Pb₂TiTaO₆ (P4/mmm), +0.8% [110] uniaxial strain / PBEsol (remark: doubtful) / magnetic moment per atom: 0.00 Bohr magnetons per atom